Calculated properties

transition-state theory on rev-vdW-DF2//r2SCAN+rVV10 predicts that the reaction MoF6 → MoF5* + F* (opening one of the surface's Si-N bonds) on amorphous Si3N4 with 4.3 NH2 and 4.3 NH per nm² (1.16 nm² cell, gas at 10 Pa) (remark: this method missed its lab check on sticking probabilities; its edge-sharing tetrahedra may be unusually reactive; one patch of a glass that a learned potential made; the slab has a lower form; with estimated vibrations) has a Arrhenius activation energy of the reaction from the adsorbed state (250 °C) of 0.48 eV, a log10 of the rate constant of the reaction from the adsorbed state in s⁻¹ (250 °C) of 8.4, a log10 of the reverse rate constant in s⁻¹ (250 °C) of 1.1 and a log10 of the forward rate per site in s⁻¹, ignoring the reverse reaction (250 °C) of 2.9.

r²SCAN predicts that the Σ13 [001](320) symmetric tilt boundary in CsCl-type IrAl has a radius of the largest interstitial hole, to the nearest nucleus of 2.21 Å.